DFT results

With r2SCAN meta-GGA, we obtain for O vacancy with added F near the amorphous Al₂O₃/amorphous InGaZnO₄ interface (a-InGaZnO₄ side of interface 1, d = 6.4 Å) (remark: one site in one model; the defect moves or rebonds away from this site; a lower structure may be missing; includes a wider rearrangement of the stack; not checked against measurements) an E_b (positive if bound) vs. interstitial F 6.3 Å into amorphous InGaZnO₄, E_F at the conduction band minimum of amorphous InGaZnO₄ of 0.45 eV.